{"compound": "In2NP", "space_group": "R3m", "system": "(11-20)-oriented surface, slab thickness = 7.6 Å", "method": "r²SCAN", "ionization potential [eV]": 5.3}
{"compound": "BaS2", "space_group": "Cmcm", "system": "(001)-oriented surface, slab thickness = 15.0 Å", "method": "RPBE", "ionization potential [eV]": 3.7}
{"compound": "PbSbO2Br", "space_group": "I4mm", "system": "(100)-oriented surface, slab thickness = 3.9 Å", "method": "GGA-PBE", "ionization potential [eV]": 5.7}
{"compound": "Pb3SeTe2", "space_group": "I4/mmm", "system": "(110) surface, 6.3 Å film", "method": "AM05", "ionization potential [eV]": 4.4}
{"compound": "monoclinic HfO2", "space_group": "P21/c", "system": "(010)-oriented surface, slab thickness = 10.3 Å", "method": "GGA-PBEsol", "ionization potential [eV]": 3.6}
{"compound": "tetragonal BaO2", "space_group": "I4/mmm", "system": "(110) surface, 16.0 Å film", "method": "GGA-PBEsol", "ionization potential [eV]": 3.2}
{"compound": "Al2PAs", "space_group": "R3m", "system": "(11-20) surface, 9.9 Å film", "method": "LDA", "ionization potential [eV]": 5.7}
{"compound": "zinc-blende SiGe", "system": "(110)-oriented surface, 11.9-Å-thick slab passivated with hydrogen", "method": "PBE0@PBE", "ionization potential [eV]": 5.2}